First-principles data

DD-PBE0 on HSE06 geometries run on 4H-SiC [P63mc], B on C's site next to N on C's site, 4H polytype, charge +1, spin 1/2, on the hexagonal site of C and the quasi-cubic site of C, about C1 symmetry, nucleus: C with 4 Si at 1.88 to 1.93 Å, 3.06 Å from the atom with the most spin finished: ¹³C isotropic hyperfine parameter a_iso = 13.8 MHz, dipolar ¹³C hyperfine coupling constant T (A∥ = a_iso + 2T) = 10.4 MHz, spin density integrated over the atom's Voronoi cell = 0.094 electrons